| formula | symmetry | case | theory | remark | result |
|---|---|---|---|---|---|
| Ag3NaTe4Ti | No. 215 | Mg dopant on an Ag site (MgAg), substituted fraction x = 1/12 | SevenNet-l3i5 (machine-learned potential) | - | substitution energy -1.1 eV |
| C5HfNb2Ta2 | No. 12 | - | TPSS | - | density of states N(E) averaged over approximately E_F ± 0.4 eV 0.287 states/eV per atom |
| Zn2MnPN4 | Fmm2 | Ge substituting for P, 1 in 4 | r2SCAN meta-GGA | - | theoretical HOMO-LUMO gap 0.000 eV |
| zinc-blende CdS | F-43m | Be substituting for Cd, 1 in 16 | HSE06 hybrid DFT | doubtful: it includes the strain energy of another functional's geometry | substitution energy -0.3 eV |
| ordered In0.2Ga0.8P0.5Sb0.5 | No. 8 | neutral Sb-site vacancy (VSb) (site 1 of 5), 40-atom cell, μ_i = μ_i(pure element) | MACE-MPA-0 (machine-learned potential) | - | formation energy 1.7 eV |
| CN2Nb6 | No. 162 | - | DFT (PBEsol) | without LO-TO splitting | ω_max(Γ) 662 1/cm |
| ScAu2Zn2Ga | P-3m1 | - | PET-OMAD-S (machine-learned potential) | - | volume per atom 17 A^3/atom |
| ordered Cd0.25Hg0.75S | No. 221 | - | r2SCAN meta-GGA | - | density of states N(E) averaged over approximately E_F ± 0.4 eV 0.301 states/eV per atom |